Calculated properties

low-density amorphous InGaZnO4 (5.24 g/cm³), In atom (bonded to 6 O; 2.99 Å from the defect) at interstitial H (charge -1; as a hydroxyl; nearest metals Zn at 2.4 Å, In at 2.6 Å, In at 3.0 Å, Ga at 3.2 Å and Ga at 3.2 Å)
functional: HSE06 on r2SCAN geometries
remark: such values missed their lab check, which had only other elements; a learned potential made the glass; metals trap two of the electrons, and in HSE06 such forms are almost never as stable as charge +1; includes a lasting rearrangement of the glass
quadrupole coupling C_Q of ¹¹⁵In: -327 MHz